{"formula": "CsRuHgAs", "sg": "P4/nmm", "xc": "r2SCAN", "volume [Å³/atom]": 28.7}
{"formula": "tetragonal Bi2CaSe4", "sg": "I-4m2", "xc": "r²SCAN+rVV10", "volume [Å³/atom]": 28.7}
{"formula": "monoclinic CdAu5", "sg": "C2/m", "xc": "r2SCAN", "volume [Å³/atom]": 17.9}
{"formula": "monoclinic K2TeI6", "sg": "P21/c", "xc": "r²SCAN+rVV10", "volume [Å³/atom]": 41.1}